First-principles data

At the HSE06 level, the Rb$_{2}$NaMnH$_{6}$ (11$\bar{2}$0) surface [P$\bar{3}$m1] (d$_{slab}$ = 5.9 Å) shows a total magnetic moment per atom of 0.2 Bohr magnetons per atom.